Simulation summary

crystal, space group, functional, cell volume per atom [Å^3/atom]
monoclinic Cs2 Ge1 Mg1 O4, Pc, r²SCAN, 18.4